Computed values

compound	symmetry	system	theory	result
HfGeSi2O8	I-4m2	-3% biaxial strain in the (001) plane	DFT (PBEsol)	hole mass (harmonic mean over directions) 1.681 m_e; mean in-plane stress, positive in tension -12.26 GPa
ordered Hf0.25Zr0.5Ti0.25O2	P2, No. 3	shear strain of +0.75% between the [010] and [001] directions	r2SCAN meta-GGA	energy relative to the unstrained cell 0.115 meV/atom; shear stress 0.358 GPa
AlGaInP3	Cm, No. 8	biaxial ε∥ = +1.5%, (100) plane	HSE06@PBE	calculated band gap 2.05 eV
As2CoCuSi2	R3m, No. 160	-	DFT (PBE)	density of states within about 0.2 eV of the Fermi level 0.552 states/eV per atom